antiparallel HfS2 bilayer undergoing an interlayer translation from the AbC AcB to the AbC BaC registry, compressive normal stress of 2 GPa across the layers, letters run bottom to top, capital letters denote anions / rev-vdW-DF2 (remark: not checked against measurements) / lattice constant (fixed at the lone layer's): 3.617 Å / change in the electrostatic potential step (vacuum above minus below): -99.2 mV / switchable 2D polarization (half the magnitude of the change in the vertical dipole per area): 0.439 pC/m / 2D elastic constant C11 of one layer: 83.9 N/m / 2D elastic constant C12 of one layer: 14.4 N/m
5-layer stack of WSe2 in AbA CaC AbA BaB AbA stacking, sites labeled bottom to top, uppercase for anions and lowercase for cations / optB86b-vdW (remark: not checked against measurements) / lattice constant (fixed at the lone layer's): 3.297 Å / interlayer binding energy (per interface): 25.13 meV/Å² / electrostatic potential step (vacuum above minus below): -0.1 mV / out-of-plane 2D polarization (positive upward): -0.001 pC/m